Simulation summary

When randomly placed Zr atoms on Ru sites in Ru [P63/mmc] (6.2 per 100 lattice sites) is calculated with DFT (PBEsol), the shortest distance from Zr to the nearest Zr is 2.84 Å, the shortest distance from Zr to the nearest Ru is 2.59 Å and the shortest distance from Ru to the nearest Ru is 2.53 Å.